Computed values

With ωB97X-D3(BJ), we obtain for gaseous PbOF (name: fluorooxolead) a Hirshfeld partial charge on lead of 0.66 e, a Hirshfeld partial charge on oxygen of -0.30 e, a Hirshfeld partial charge on fluorine of -0.36 e, a Hirshfeld N_α − N_β for the Pb atom of 0.01, a Hirshfeld N_α − N_β for the O atom of 0.97 and a Hirshfeld N_α − N_β for the F atom of 0.01.

Calculations on gaseous PbMe2 (name: dimethyllead) with ωB97X-D3(BJ) yield a Hirshfeld partial charge on lead of 0.40 e and a net Hirshfeld charge of each methyl (CH3) ligand of -0.20 e.